[r2SCAN] La₃ONSe₂ [C2/m] (remark: without LO-TO splitting): highest zone-center phonon frequency = 525 cm-1